Computed values

r²SCAN+rVV10 predicts that AsTe2Ti2 (space group R-3m, rhombohedral) has a n(Ti 3d) per atom summed over filled states of 2.9, a titanium 3d band centre (filled states only, Fermi level at zero) of -2.43 eV, a n(As 4s) per atom summed over filled states of 1.6, an arsenic 4s band centre (filled states only, Fermi level at zero) of -11.83 eV, a n(As 4p) per atom summed over filled states of 3.9 and an arsenic 4p band centre (filled states only, Fermi level at zero) of -3.94 eV.

DFT-r2SCAN predicts that Y2Zn3Ga5 (space group Ibam) has a n(Y 4d) per atom summed over filled states of 2.3, an yttrium 4d band centre (filled states only, Fermi level at zero) of -2.68 eV, a n(Zn 3d) per atom summed over filled states of 9.9, a zinc 3d band centre (filled states only, Fermi level at zero) of -8.13 eV, a n(Ga 4s) per atom summed over filled states of 1.2 and a gallium 4s band centre (filled states only, Fermi level at zero) of -7.22 eV.